{"formula": "zinc-blende ZnS", "sg": "F-43m", "case": "interstitial Ru", "xc": "r2SCAN meta-GGA", "remark": "the spin is unsure; a lower state may be missing", "unpaired electron count at charge +2": 0.0, "unpaired electron count at charge +1": 1, "unpaired electron count at charge 0": 2, "unpaired electron count at charge -1": 1, "unpaired electron count at charge -2": 0.0, "local magnetic moment on the Ru atom in charge state +1, within its PAW sphere [μ_B]": 0.84}